DFT results

Within r²SCAN+rVV10, a full inhibitor layer of (dimethylamino)dimethyl(octyl)silane (bound by SiMe2(nOct)(NMe2) → SiC12H28N* + ½ H2) on clean ruthenium (0001) surface (lateral cell area 1.57 nm², 1.9 molecules per square nanometre) (remark: a molecule has in effect broken) is found to have a fractional coverage based on van der Waals radii of 0.95, a diameter of the largest opening between the molecules of 1.7 Å and a mean h_top of the molecules, measured from the surface of 9.3 Å.